Calculated properties

We ran transition-state theory on optB88-vdW//r2SCAN+rVV10 (no better than guessing on published processes) on the initial uptake of dichlorobis(cyclopentadienyl)hafnium after the inhibitor bis(dimethylamino)dimethylsilane (100 Pa; a layer with a one-molecule gap in each cell wherever it stays) on clean W(110) vs. a-Si3N4 bearing 4.3 NH2/nm² and 4.3 NH/nm² (precursor partial pressure 10 Pa) (remark: r2SCAN+rVV10 missed its lab check on sticking probabilities; first steps on ideal surfaces, not a film's selectivity; one patch of a glass that a learned potential made; the reference surface relaxed to a lower form; the slab has a lower form; this approach missed its lab check on selectivity; uptake on W(110) may be too high) and found that its decadic logarithm of the uptake rate ratio r(W(110))/r(Si3N4) at 150 °C is 6.1.